{"compound": "ordered AlAs₀.₂₅Sb₀.₇₅", "space_group": "Cmmm, #65", "system": "at 6 GPa", "method": "PBEsol", "density of states within about 0.2 eV of the Fermi level [states/eV per atom]": 0.434}
{"compound": "ferroelectric lithium niobate", "space_group": "R3c, #161", "system": "biaxial ε∥ = +0.75%, (0001) plane", "method": "HSE06", "calculated band gap [eV]": 4.86, "measured": "unstrained LiNbO3 (R3c): optical gap = 3.78 eV"}
{"compound": "Sc2O3", "space_group": "R-3c", "system": "-3% uniaxial strain along [1-100], other dimensions held", "method": "r2SCAN", "energy relative to the unstrained cell [meV/atom]": 11.37, "uniaxial stress, positive in tension [GPa]": -10.60}
{"compound": "WMo₂ReS₈", "space_group": "P-6m2, #187", "system": "(0001) biaxial strain, ε∥ = +2.4%, ε⊥ = 0", "method": "GFN1-xTB (tight binding)", "remark": "doubtful: it relaxed to a cell whose proportions differ from the given one's by over 8%", "density of states within about 0.4 eV of the Fermi level [states/eV per atom]": 0.202, "energy relative to the unstrained cell [meV/atom]": 12.44, "mean in-plane stress, positive in tension [GPa]": 4.573}
{"compound": "SiZrO₄", "space_group": "R-3m, #166", "method": "PBEsol", "calculated smallest direct gap [eV]": 1.492}
{"compound": "Ga2PN", "space_group": "P-4m2", "system": "at 8 GPa", "method": "MACE-MPA-0 (machine-learned potential)", "remark": "without LO-TO splitting", "highest zone-center phonon [cm⁻¹]": 375}
{"compound": "NbTi3Si2Ge2", "space_group": "Pm", "method": "PBE", "density of states at the Fermi level [states/eV per atom]": 0.638}
{"compound": "Ba3ZrTi2O9", "space_group": "P4mm", "system": "+1.2% uniaxial strain along [100]", "method": "PBEsol", "remark": "doubtful", "hole mass (harmonic mean over directions) [m_e]": 1.278}
{"compound": "ordered Ga₀.₇₅Al₀.₂₅As₀.₅Sb₀.₅", "space_group": "Pmm2, #25", "method": "r²SCAN+D3(BJ)", "hole mass (harmonic mean over directions) [m_e]": 0.109}
{"compound": "ordered Sn₀.₅Ge₀.₅O₂", "space_group": "Cmmm, #65", "method": "rigid-ion Morse (force field)", "volume [Å³ per atom]": 10.6}
{"compound": "ordered MgS₀.₂₅Se₀.₂₅Te₀.₅", "space_group": "R3m, #160", "method": "PET-OMAD-S (machine-learned potential)", "bulk modulus [GPa]": 41}
{"compound": "SrNi₂As₂", "space_group": "P4/nmm, #129", "system": "lattice parameters set to SrPt₂As₂ values", "method": "PBEsol", "mean distance to the nearest neighbour [Å]": 2.655, "mean distance from the Ni site to its first shell of neighbours [Å]": 2.515}
{"compound": "GaAl₂As₂P", "space_group": "P3m1, #156", "method": "r2SCAN", "bulk modulus [GPa]": 80}
{"compound": "W₄Nb", "space_group": "I4/mmm, #139", "method": "PBE", "remark": "without LO-TO splitting", "highest zone-center phonon [cm⁻¹]": 248}
{"compound": "Ga₃Al₂N₃Bi₂", "space_group": "R3m, #160", "method": "MACE-MPA-0 (machine-learned potential)", "formation energy [eV per atom]": -0.14}
{"compound": "NiHI", "space_group": "P63/mmc", "system": "-1.5% uniaxial strain along [0001]", "method": "PBE", "mean transverse strain [%]": 0.204}
{"compound": "ordered In₀.₄Ga₀.₆N", "space_group": "R3m, #160", "system": "biaxial ε∥ = -3.6%, (0001) plane", "method": "PBEsol", "strain normal to the (0001) plane [%]": 1.923}
{"compound": "AuNi", "space_group": "P4/mmm, #123", "method": "WC", "magnetic moment [μB per atom]": 0.19}
{"compound": "ordered Mg₀.₅Cd₀.₂₅Zn₀.₂₅O", "space_group": "P3m1, #156", "system": "P3m1 chemical order, 10% hetero-pairs", "method": "r2SCAN", "volume [Å³ per atom]": 12.9}
{"compound": "ordered As₂Se₁.₅S₁.₅", "system": "2D sheet", "method": "HSE06", "remark": "doubtful", "ionization energy [eV]": 6.23}
{"compound": "iridarsenite (iridium diarsenide)", "space_group": "P2₁/c, #14", "method": "LDA", "remark": "doubtful: it includes the strain energy of another functional's geometry", "formation energy [eV per atom]": -0.49}
{"compound": "HfSnO₄", "space_group": "Cmmm, #65", "system": "uniaxially strained by +1% along [001]", "method": "PBE", "lattice constant a [Å]": 6.820, "lattice constant b [Å]": 6.879, "lattice constant c [Å]": 3.255, "density [g/cm³]": 7.855, "mean distance to the nearest neighbour [Å]": 2.095, "shortest distance from Hf to its first shell of neighbours [Å]": 2.093}
{"compound": "rock-salt yttrium antimonide", "space_group": "Fm-3m, #225", "method": "PBEsol", "density [g/cm³]": 6.105, "mean distance to the nearest neighbour [Å]": 3.060, "lattice constant a [Å]": 6.120, "mean distance from the Y site to its 6 nearest neighbours [Å]": 3.060, "measured": "density = 5.97 g/cm³ (298 K), a = 6.165 Å (NaCl type)"}
{"compound": "germanium selenide (GeSe)", "system": "2D sheet, -3% equibiaxial in-plane strain", "method": "PBE", "remark": "doubtful: the k-points may have missed a band edge, or a crossing of bands", "ionization energy [eV]": 3.99}